r2SCAN+rVV10 shifted to the HSE06 gap run on SnBr4 [P21/c] finished: static refractive index n(0) = 1.90, high-frequency dielectric constant = 3.61, index of refraction n for 589 nm light = 1.96, double refraction at long wavelengths = 0.007, refractive-index anisotropy at 589 nm = 0.008, Abbe number (ν_d) = 18
DFT-HSE06 run on monoclinic Rb₃Sr₂RhO₆ [C2/m] finished: calculated minimum direct energy gap = 1.69 eV
DFT-r2SCAN run on monoclinic Sc₈Cu₂Au [C2/m] finished: G = 33.0 GPa, Young's modulus (Y) = 85.2 GPa, Poisson's coefficient ν = 0.29, theoretical density = 4.89 g/cm3, inverse volume compressibility = 67.9 GPa, universal anisotropic index = 0.52
DFT-r2SCAN run on AgMo6Se8 [R-3] finished: Ag 4d PDOS per atom integrated over occupied states = 9.8, band center ε_4d − E_F of occupied Ag states = -3.82 eV, Mo 4d PDOS per atom integrated over occupied states = 5.2, band center ε_4d − E_F of occupied Mo states = -2.46 eV, Se 4p PDOS per atom integrated over occupied states = 4.4, band center ε_4p − E_F of occupied Se states = -3.33 eV
r2SCAN+rVV10 run on monoclinic RbZrS₂F [P2₁/m] finished: average partial charge on rubidium by Bader partitioning = 0.86 e, average partial charge on zirconium by Bader partitioning = 2.35 e, average partial charge on sulfur by Bader partitioning = -1.22 e, average partial charge on fluorine by Bader partitioning = -0.78 e
DFT-r2SCAN run on trigonal Np₂ONS [P3m1] finished: m_h* (ab plane) = 36 mₑ
DFT-r2SCAN run on LaPt2InSi [P4/nmm] finished: lightness in the CIE L*a*b* color space = 73, CIELAB red-green coordinate a* = 1, CIELAB yellow-blue coordinate b* = 6, chroma (C*_ab) = 6
r2SCAN+U run on monoclinic Rb₂NpF₇ [C2/c] finished: electric field gradient V_zz at Rb = -2.51 ×10²¹ V/m², electric field gradient asymmetry η at the rubidium nucleus = 0.96, Rb quadrupolar coupling constant C_Q (absolute value) = 8.11 MHz, highest Rb NQR frequency = 4.63 MHz